Calculated properties

[HSE06+TS (on r2SCAN+U+rVV10's structures)] Si2Te (space group P-1), scheme: MBD, parts: layers: exfoliation energy in HSE06+TS = 24.8 meV/Å²